{"formula": "substitutionally Zn-doped Σ5 (210)[001] symmetric tilt GB in fcc Cu", "case": "GB coverage of one Zn atom per 0.14 nm², uniaxial strain along the GB normal at 0 K with no lateral strain, 30-site bicrystal supercell, shortest dimension 3.6 Å, 12 Å between GBs, zero strain at the solute-free bicrystal length, positive in tension", "xc": "r2SCAN", "remark": "not fully relaxed", "normal stress (at 20.25% strain) [GPa]": 12.5, "normal stress (at 21% strain) [GPa]": 11.2}